Calculated properties

Task: estimate the HSE06-D3(BJ)//r2SCAN+rVV10 result for the reaction Si2H6(g) → Si2H5* + H* (dissociative adsorption) at neighbouring atoms of two dimers in one row (bare Ge and bare Ge) on clean germanium (001) surface with a 2×1 reconstruction (in-plane supercell area 2.56 nm²) (remark: not checked against measurements).
Answer: binding energy before reaction (negative if bound) -0.73 eV and ΔE_rxn from the separated reactants to the product -1.61 eV

Task: estimate the r²SCAN result for vacancy-assisted calcium migration in RuTi (space group Pm-3m) (begun from Ca on an Ru site and an Ru vacancy, lowest pair configuration with Ca relocated to an Ti site) (remark: this method missed its lab check; a structure wasn't relaxed in its final electronic state; may not be converged with the cell's size; an upper bound).
Answer: E_a for diffusion at constant c_v 3.93 eV

Q: What does TASK on r2SCAN geometries give for F-43m AlAs containing 3.4×10²⁰ cm⁻³ of Ge_As defects (1.56% of As sites) (without spin-orbit coupling, periodic arrangement of neutral dopant atoms, undoped bulk r2SCAN cell dimensions) (remark: not checked against measurements; its carriers are neither clearly free nor bound; the valence band edge is ill-defined)?
A: The calculated average position of the spin-majority impurity-derived gap band with respect to the valence band top is 0.08 eV, the calculated in-gap impurity band minimum above the VBM (majority spin) is 0.04 eV, the calculated top of the spin-up (majority) in-gap impurity band, referenced to the valence band top is 0.15 eV, the occupancy of the majority-spin in-gap impurity band is 84 %, the Ge contribution to the majority-spin impurity band in the band gap is 18 % and the contribution of the atoms neighboring Ge to the majority-spin in-gap impurity band is 9 %.

Q: What does HSE give for a nitrogen atom occupying an oxygen lattice site (N_O) in cubic diindium trioxide (charge +2, spin 1/2, about C1 symmetry, nucleus: In with 5 O at 2.09 to 2.19 Å, 3.45 Å from the atom with the most spin) (remark: the isotropic part lacks core polarization)?
A: The smallest-magnitude principal value of the ¹¹⁵In hyperfine tensor is -14.2 MHz, the indium-115 hyperfine tensor eigenvalue with the second-largest absolute value is -16.7 MHz and the ¹¹⁵In HFC tensor principal value of greatest magnitude is -17.5 MHz.

Q: What does HISS give for interstitial O near the interface of SiO2 on Si(001) (model 3) (0.1 Å into the Si from interface 1, bonded to 2 Si at charge 0, bonded to 2 Si at charge -2, Fermi level at the VBM of Si, against O2 molecules) (remark: one site in one model; its rebonding leaves an atom further out short of a bond; not checked against measurements)?
A: The defect formation energy E_f for q = -1 is 0.04 eV and the defect formation energy E_f for q = -2 is 1.50 eV.

Task: estimate the r2SCAN molecular dynamics result for the recoil ejection of GaBr from the surface of rearranged form of amorphous InGaZnO4 with OH, then modified (OH replaced by Br: 5.2 per nm²) (kick along the outward normal to the group GaBr as a whole with ligands that it shared with its neighbours, which has 4 Ga-O and 1 Br-In bonds to the surface and whose Ga lies 2.33 Å below the highest atom, 1.16 nm² cell at 0 K, one trajectory after a recoil of 16.91 eV, the departing fragment being the kicked atoms with any ligands that hung on them, less any that have broken away) (remark: a learned potential made the glass).
Answer: backward pull on the departing fragment at 98.8 fs 3.02 eV/Å, backward pull on the departing fragment at 119.8 fs 1.73 eV/Å, backward pull on the departing fragment at 143.8 fs 1.92 eV/Å, backward pull on the departing fragment at 170.14 fs 2.77 eV/Å, backward pull on the departing fragment at 206.33 fs -1.50 eV/Å and backward pull on the departing fragment at 258.88 fs -3.11 eV/Å

Q: What does G0W0@ωB97X-D3(BJ)//ωB97X-D3(BJ) give for gaseous Pt(acac)2 (name: bis(acetylacetonato)platinum) (remark: not checked against measurements)?
A: The BE of occupied level 19 (levels counted from the highest, degeneracies grouped) is 15.0 eV, the BE of occupied level 20 (levels counted from the highest, degeneracies grouped) is 15.2 eV, the BE of occupied level 21 (levels counted from the highest, degeneracies grouped) is 16.2 eV, the BE of occupied level 22 (levels counted from the highest, degeneracies grouped) is 16.6 eV, the BE of occupied level 23 (levels counted from the highest, degeneracies grouped) is 17.0 eV and the BE of occupied level 24 (levels counted from the highest, degeneracies grouped) is 17.2 eV.

Q: What does transition-state theory with Eckart tunneling on PW6B95-D3(BJ)//ωB97X-D3(BJ) (ωB97X-V for some structures) give for WH(O)F3 + AlH3 → WH2(O)F2 + AlH2F (gas-phase ligand exchange) (remark: not checked against measurements; in ωB97M-V at 300 °C it's limited by collisions, so only an upper bound; overstated, as the saddle lies below the reactants; the pair may be trapped as a complex)?
A: The log10 of the bimolecular rate constant in cm³/(molecule·s) at 100 °C (high-pressure limit) is -9.4, the log10 of the bimolecular rate constant in cm³/(molecule·s) at 200 °C (high-pressure limit) is -9.3, the log10 of the bimolecular rate constant in cm³/(molecule·s) at 300 °C (high-pressure limit) is -9.3 and the log10 of the bimolecular rate constant in cm³/(molecule·s) at 400 °C (high-pressure limit) is -9.2.

Task: estimate the PBEsol ΔSCF on r2SCAN+rVV10 geometries result for a surface Rh atom (bonded to 9 Rh, and to I of the adsorbate; level with the adsorbate-free surface's top heavy atom; one of 7 alike) beside reacted TiI4 (split into I3Ti (on Rh) and I (on Rh)) on clean Rh(111) (adsorbate coverage of 1.01 per nm²) (remark: its lab check passed, but had no case like this; other products may be lower).
Answer: binding energy of the Rh 3d5/2 photoemission line (zero at the Fermi level, calibrated using one measured line) 306.87 eV and Rh 3d5/2 core-level shift with respect to the substrate line -0.35 eV

Task: estimate the harmonic transition-state theory on rev-vdW-DF2 result for the loss of one H atom from adsorbed HCOOH to the Mo(110) surface, leaving HCOO* and H*, at a N(CH3)2 precoverage of 2.7 per nm² (slab cell with a surface area of 1.12 nm²) (remark: this method missed its lab check on clean surfaces' barriers).
Answer: log10 k_fwd (s⁻¹) at 200 °C 11.0, log10 k_fwd (s⁻¹) at 300 °C 11.4, log10 k_fwd (s⁻¹) at 400 °C 11.6 and log10 of the reverse rate constant in s⁻¹ at 300 °C, per site at unit coverages -2.0

Task: estimate the r2SCAN molecular dynamics result for the recoil ejection of AlCl from the surface of (111) surface of aluminum, initially bare, with 1.2 chlorine atoms added per square nanometer (kick along the outward normal to the group fragment of 1 Al and 1 Cl as a whole, which has 6 Al-Al bonds to the surface and whose Al lies 2.18 Å below the highest atom, 0.83 nm² cell at 0 K) (remark: this method missed its lab check on differences between elements' cohesive energies; the threshold for a recoil of one of its atoms alone could be quite different).
Answer: E_th for recoil ejection 2.79 eV and threshold recoil energy / frozen-atom removal energy 1.15

Q: What does rev-vdW-DF2 give for the elementary step HCOOH* → CHOH* + O* over Ru(10-15) in the presence of 1.8 adsorbed PhEt molecules per nm² (1.69 nm² cell, PhEt: ethylbenzene) (remark: this method missed its lab check on clean surfaces' barriers; the clean surface was searched harder than the layer; the clean surface's cell may differ in width)?
A: The transition-state energy relative to that on the clean surface, both referenced to the gas phase is 0.07 eV.